Computed values

compound	system	method	remark	E_sol per In (bixbyite In2O3 → monoclinic HfO2) [eV per In]	change in vacuum level difference upon doping (initially higher-E_vac face minus initially lower-E_vac face) [eV]
freestanding (001)-oriented monoclinic Hf0.5Zr0.5O2 (P21/c) thin film with a thickness of 6 cation layers	Hf and Zr in alternate planes, 2×1 cell, bare, doped with 2 In for Hf and 1 O vacancy per 53 Å² cell, dopants in the second cation layer at the face with the lower vacuum level before doping	LDA on r2SCAN+rVV10 geometries	not checked against measurements; includes a lasting rearrangement of the host	0.613	-0.33